compound	case	method	remark	Mn 2p3/2 core ionization energy (relative to the vacuum level of the surface with no adsorbate, calibrated using one experimental peak) [eV]
(101) face of alpha-cristobalite SiO2 carrying 4.9 hydroxyls per square nanometre as single silanols	Mn atom (in HMnS; bonded to S, and to 2 O of the surface) of the adsorbed product of the step O-Mn(EtCp)* + H2S → O-Mn(SH)* + EtCpH (earlier: Mn(EtCp)2 binds at O-H and loses EtCp as EtCpH), coverage 0.61 per nm²	PBEsol ΔSCF on r2SCAN+rVV10 geometries	its lab check passed, but had no case like this; its calibration, in a metal, may not carry over; the product may have lower forms; less sure, as electrons probably drifted into a level that the hole pulls down; about the mean of a spin-split line; less sure for a transition metal in a compound	646.64